Calculated properties

Q: What does Boltzmann equation in r²SCAN give for Al₆C₃N₂ [R-3m, No. 166] (temperature: 300)?
A: The mean lattice thermal conductivity in r2SCAN at 300 K is 24.38 W/(m K), the lattice thermal conductivity in its worst direction at 300 K by the Boltzmann equation in r2SCAN is 22.23 W/(m K), the ratio of the best direction's lattice thermal conductivity to the worst's at 300 K by the Boltzmann equation in r2SCAN is 1.15, the mean width of the phonons, as a share of their frequency, in r2SCAN at 300 K is 1.3 % and the share of the lattice thermal conductivity that is tunnelling between modes at 300 K by the Boltzmann equation in r2SCAN is 2.42 %.

Q: What does Boltzmann equation in r²SCAN give for Hf₂O₆Ti [Pbcn, No. 60] (temperature: 300)?
A: The mean lattice thermal conductivity in r2SCAN at 300 K is 3.84 W/(m K), the lattice thermal conductivity in its worst direction at 300 K by the Boltzmann equation in r2SCAN is 2.61 W/(m K), the ratio of the best direction's lattice thermal conductivity to the worst's at 300 K by the Boltzmann equation in r2SCAN is 1.71, the mean width of the phonons, as a share of their frequency, at 300 K by the Boltzmann equation in r2SCAN is 2.20 % and the share of the lattice thermal conductivity that is tunnelling between modes at 300 K by the Boltzmann equation in r2SCAN is 16.00 %.

Q: What does Boltzmann equation in r²SCAN give for Cu2ZnSiTe2Se2 [P1] (temperature: 300)?
A: The mean lattice thermal conductivity in r2SCAN at 300 K is 5.5 W/(m K), the lattice thermal conductivity in its worst direction at 300 K by the Boltzmann equation in r2SCAN is 5.28 W/(m K), the ratio of the best direction's lattice thermal conductivity to the worst's at 300 K by the Boltzmann equation in r2SCAN is 1.09, the mean width of the phonons, as a share of their frequency, at 300 K by the Boltzmann equation in r2SCAN is 1.79 % and the share of the lattice thermal conductivity that is tunnelling between modes at 300 K by the Boltzmann equation in r2SCAN is 1.62 %.

Task: estimate the Boltzmann equation in r²SCAN result for As₂CaMgZn [P3m1, No. 156] (temperature: 300).
Answer: mean lattice thermal conductivity in r2SCAN at 300 K 4.33 W/(m K), lattice thermal conductivity in its worst direction at 300 K by the Boltzmann equation in r2SCAN 3.27 W/(m K), ratio of the best direction's lattice thermal conductivity to the worst's at 300 K by the Boltzmann equation in r2SCAN 1.48, mean width of the phonons, as a share of their frequency, at 300 K by the Boltzmann equation in r2SCAN 1.27 % and share of the lattice thermal conductivity that is tunnelling between modes at 300 K by the Boltzmann equation in r2SCAN 2.33 %